| Formula | Symmetry | System | Theory | Remark | Segregation energy (on the lowest site in the fault, negative if bound) [eV] |
|---|---|---|---|---|---|
| Au | Fm-3m | interstitial O at the intrinsic stacking fault on (111) | RPBE on rescaled r²SCAN geometries (VASP) | not checked against measurements | -0.015 |